Simulation summary

When a surface As atom (bonded to 2 Ga and In, and to Si of the adsorbate; 0.5 Å below the adsorbate-free surface's top heavy atom) beside reacted SiH2Cl2 (split into ClH2Si (on As) and Cl (on Ga)) on clean In0.5Ga0.5As(110) (surface coverage 0.69 nm⁻²) is calculated with PBEsol ΔSCF on r2SCAN+rVV10 geometries (remark: its lab check passed, but had no case like this; the alloy is an ordered stand-in; its calibration, in a metal, may not carry over; other products may be lower), the As 3d5/2 binding energy (referenced to the vacuum level of the adsorbate-free surface, calibrated to one measured line) is 46.04 eV.
We ran PBEsol ΔSCF on r2SCAN+rVV10 geometries on a surface As atom (bonded to 3 Ga, and to B of the adsorbate; 0.2 Å below the adsorbate-free surface's top heavy atom) beside intact adsorbed BF3 on clean GaAs(110) (surface coverage 0.74 nm⁻²) (remark: its lab check passed, but had no case like this; its calibration, in a metal, may not carry over) and found that its As 3d5/2 binding energy (referenced to the vacuum level of the adsorbate-free surface, calibrated to one measured line) is 45.88 eV.